crystal  space group  case  functional  result
cubic CoZrF6  Fm-3m  tantalum atom occupying a zirconium lattice site, 1/4 substitution  r2SCAN  a 8.069 Å; ⟨d⟩ from the doped site to its 6 NNs 1.906 Å; atomic volume change ΔΩ/Ω0 0.727 %
triclinic NbMoWS6  P1  -  PBE+D3(BJ)  a 5.562 Å; length of lattice vector b 5.562 Å; cell parameter along the c axis 6.152 Å; mass density 5.969 g/cm^3; average nearest-neighbor distance ⟨dNN⟩ 2.409 Å; average spacing between adjacent layers 5.867 Å
orthorhombic ordered W0.5Mo0.5Te2  Pmn2_1  -  PBE+D3(BJ)  a 3.484 Å; length of lattice vector b 6.295 Å; cell parameter along the c axis 13.39 Å; mass density 8.933 g/cm^3; average nearest-neighbor distance ⟨dNN⟩ 2.737 Å; average spacing between adjacent layers 6.697 Å
wurtzite SiC  -  nitrogen atom occupying a carbon lattice site, 12.5% N doping  r2SCAN  a 3.061 Å; cell parameter along the c axis 5.042 Å; ⟨d⟩ from the doped site to its 4 NNs 1.919 Å; atomic volume change ΔΩ/Ω0 -0.956 %
rhombohedral BiSb3Se2Te4  R3m  magnesium atom occupying an antimony lattice site (site 2 of 3), 16.7% Mg doping  PBE+D3(BJ)  a 4.186 Å; cell parameter along the c axis 58.11 Å; ⟨d⟩ from the doped site to its 6 NNs 2.896 Å; atomic volume change ΔΩ/Ω0 -2.433 %
Pb2SeTe  R-3m  -  PBEsol  a 4.435 Å; cell parameter along the c axis 21.71 Å; mass density 8.363 g/cm^3; average nearest-neighbor distance ⟨dNN⟩ 3.102 Å; shortest interatomic distance d_min 3.068 Å
trigonal ordered Cd0.5Zn0.5O  P3m1  -  PBEsol  a 3.369 Å; cell parameter along the c axis 5.615 Å; mass density 6.311 g/cm^3; average nearest-neighbor distance ⟨dNN⟩ 2.013 Å; Cd–neighbour distance averaged over the 4 closest atoms 2.161 Å
tetragonal ordered InSb0.5As0.5  P-4m2  germanium atom occupying an arsenic lattice site, 12.5% Ge doping, +2% biaxial strain in the (001) plane  PBE  a 4.630 Å; cell parameter along the c axis 6.277 Å; ⟨d⟩ from the doped site to its 4 NNs 2.702 Å; atomic volume change ΔΩ/Ω0 0.192 %
cubic Zr3N4  I-43d  -  r2SCAN  a 7.632 Å
tetragonal Ba2FeTaO6  P4/mmm  -  LDA  a 3.959 Å; cell parameter along the c axis 8.021 Å
GaAlP2  Pmc21  In substituting for Al, 1 in 8  PBE  a 3.902 Å; length of lattice vector b 6.758 Å; cell parameter along the c axis 6.422 Å; ⟨d⟩ from the doped site to its 4 NNs 2.536 Å; atomic volume change ΔΩ/Ω0 1.476 %
tetragonal ordered Hf0.5Zr0.5N  P4/mmm  molybdenum atom occupying a hafnium lattice site, 1/8 substitution  PBE  a 3.221 Å; cell parameter along the c axis 4.554 Å; ⟨d⟩ from the doped site to its 6 NNs 2.321 Å; atomic volume change ΔΩ/Ω0 -0.729 %
tetragonal NbGeSb  P4/nmm  bismuth atom occupying an antimony lattice site, 1/8 substitution  PBEsol  a 3.704 Å; cell parameter along the c axis 8.207 Å; ⟨d⟩ from the doped site to its 9 NNs 3.063 Å; atomic volume change ΔΩ/Ω0 0.830 %
K2TaNbO6  P4/mmm  Zr substituting for Ta, 1 in 4  LDA  a 3.982 Å; cell parameter along the c axis 7.965 Å; ⟨d⟩ from the doped site to its 6 NNs 2.060 Å; atomic volume change ΔΩ/Ω0 1.718 %
CoNiCu2  Cm  -  PBE  a 8.396 Å; length of lattice vector b 2.500 Å; cell parameter along the c axis 8.806 Å; ∠(a, c) of the conventional cell 99.31 °
La2H5  I41/amd  -  PBEsol  a 5.503 Å; cell parameter along the c axis 11.23 Å